Simulation summary

At the r2SCAN+SOC level, the (110) surface of LaPt2Ge (space group Pnma) (7.7 Å film) shows an average DOS within approximately ±0.2 eV of the Fermi level of 0.445 states/eV per atom.

According to HLE17, Ge substituting for B (6-fold site) in alpha-B (space group R-3m) (1 in 48) has a computed largest energy gap near the Fermi level of 1.325 eV and a computed ε(lowest unoccupied) − ε(highest occupied) of 0.000 eV. In experiments on undoped B (phase not stated), the band gap is 1.55 eV (298 K).

According to r2SCAN+SOC, the (100) face of Zr$_5$Ru (space group C2/m) (5.1 Å film) has an average DOS within approximately ±0.2 eV of the Fermi level of 1.365 states/eV per atom.

According to r2SCAN meta-GGA, a substitutional iodine impurity at the tellurium site (site 1 of 4) in Ge$_4$STe$_3$ (space group Cm) (1 in 12) has a computed largest energy gap near the Fermi level of 0.304 eV and a computed ε(lowest unoccupied) − ε(highest occupied) of 0.000 eV.

At the r2SCAN meta-GGA level, a neutral Ge-on-Si antisite in La2Ni2GeSi (space group P4mm) (24-atom cell) shows an average DOS within approximately ±0.4 eV of the Fermi level of 0.730 states/eV per atom.

At the rev-vdW-DF2 level, a neutral Zr-on-Ir antisite in Zr2IrPtSi2 (space group Pmn21) (24-atom cell) shows an average DOS within approximately ±0.4 eV of the Fermi level of 0.496 states/eV per atom.

According to HSE06 hybrid DFT, a neutral vacancy on the oxygen sublattice (next to 2 Co) in Ba$_2$LaCo$_2$TaO$_8$ (space group P4/mmm) (28-atom cell) has an average DOS within approximately ±0.4 eV of the Fermi level of 0.042 states/eV per atom, a degree of spin polarisation around E$_F$ of -52.97 %, a net spin magnetic moment per cell of 10.07 Bohr magnetons and a maximum local spin moment of 2.573 Bohr magnetons.

At the r2SCAN+SOC level, a neutral In vacancy (site 4 of 5) in In5Ga2As2Sb5 (space group R3m) (42-atom cell, from the pure elements) (remark: doubtful: it includes the strain energy of another functional's geometry) shows a formation enthalpy of 2.44 eV.